{"compound": "monoclinic RaSr2OsO8", "space_group": "P2/m", "method": "r²SCAN", "splitting of the top two valence bands [eV]": 0.05}
{"compound": "K3SbTe3", "space_group": "P213", "method": "r2SCAN+rVV10 shifted to the HSE06 gap", "α_dir(589 nm) [per μm]": 0.00, "ideal solar cell efficiency η (thickness L = 0.5 μm, direct absorption) [%]": 14.3}